Crystal  Space group  Case  Theory  Remark  Result
hcp elemental ruthenium  -  diffusion of the Cr<sub>Ru</sub>-V<sub>Ru</sub> complex  DFT (r2SCAN)  -  three-dimensional migration energy 2.06 eV; highest transition-state energy among solute hops 1.30 eV; diffusion activation energy 4.96 eV; energy required to form a vacancy 2.89 eV; solute-vacancy binding energy (positive = attractive) -0.01 eV
InP  -  Ag migration by the interstitial mechanism, zinc-blende, charge +1  DFT (r2SCAN)  -  three-dimensional diffusion barrier 0.44 eV
HfO2  -  Ag migration by the interstitial mechanism, polar orthorhombic, charge 0, unpaired electrons: 1  hybrid DFT (HSE06)  this method missed its lab check  migration energy E<sub>m</sub> parallel to [0 0 1] 1.20 eV
α-quartz silicon(IV) oxide  -  Ga interstitial migration, q = +3  hybrid DFT (HSE06)  this method missed its lab check  migration energy E<sub>m</sub> parallel to [0 0 1] 0.13 eV
3C-carborundum  -  O interstitial migration, q = 0  DFT (r2SCAN)  r2SCAN's barrier changed by +0.33 eV from the smaller supercell to the larger, so it may not be converged in the cell's size  three-dimensional migration energy 2.85 eV
Rh  Fm-3m  O migration by the interstitial mechanism, fcc  DFT (r2SCAN)  -  three-dimensional migration energy 1.55 eV
Si  -  N migration by the vacancy mechanism, diamond-cubic, on Si's site, paired with a vacancy of Si, charge 0, unpaired electrons: 1  RPA+ on r2SCAN's orbitals  The program warned of excitonic_instability at the lowest form or on the highest hop, so an electronic state may not be the lowest; r2SCAN's gap at that k-point is only 0.29 eV in one structure, and the RPA is unsure at small gaps; The program warned of lost_moment; this method missed its lab check  three-dimensional diffusion barrier 3.42 eV
orthorhombic diantimony triselenide  Pnma  migration of the Se vacancy, ion charge: -2, path: the easiest  r2SCAN+rVV10 on a learned potential's paths  -  migration energy barrier 0.66 eV